TASK gives oxygen vacancy (V_O) close to the interface between amorphous HfO₂ and amorphous In₃GaZn₂O₈ (1.6 Å into the amorphous In3GaZn2O8 from interface 2, at a site bonded to 1 Hf + 2 In + 1 Zn) (remark: one site in one model; one charge is only metastable; the glass itself may hold the carrier; includes a wider rearrangement of the stack; a lower structure may be missing; the same calculation in HSE06 missed its lab check) a thermodynamic transition level ε(+2/0) relative to the valence band maximum of amorphous In₃GaZn₂O₈ of 2.39 eV.